## baddeleyite-type HfO₂, B at an interstitial site (Bᵢ), net spin 1 μB at charge 0 and 0 μB at charge -1
HSE06 + one-dimensional multiphonon theory results
remark: one charge is never the lowest (negative U); one vibration describes it poorly; near or past the s-wave limit, so it only shows fast capture; such values missed their lab check badly, and real capture can be far faster
direct multiphonon electron capture cross-section at 300 K, charge state 0: 1.6e-13 cm²
direct multiphonon electron capture cross-section at 150 K, charge state 0: 2.1e-13 cm²
direct multiphonon electron capture cross-section at 450 K, charge state 0: 1.3e-13 cm²
electron trapping coefficient at 300 K via direct multiphonon emission, trap charge state 0 prior to capture: 1.5e-06 cm³/s
E_σ for electron capture near 300 K, initial charge state q = 0: -0.01 eV